First-principles data

| Formula | Case | Functional | Remark | Transition level above valence band of Si0.25Ge0.75 (+2/+1) [eV] | Transition level above valence band of Si0.25Ge0.75 (+2/0) [eV] |
|---|---|---|---|---|---|
| an O vacancy near the interface of SiO2 on relaxed Si0.25Ge0.75(001) | 1.5 Å into the amorphous SiO2 from interface 1, at a site bonded to 2 Si | TASK | one site in one model; one charge is only metastable; not converged with the cell's size; the same calculation in HSE06 missed its lab check | -0.72 | -1.56 |